First-principles data

HSE run on TlSrIO6 (P-6c2, no. 188) finished: calculated band gap = 3.14 eV
r2SCAN+rVV10 run on KBa2Ta3O10 (Amm2) finished: calculated band gap = 2.26 eV; vs measured: KBa2Ta3O10 (phase not stated): band gap = 3.5 eV (powder)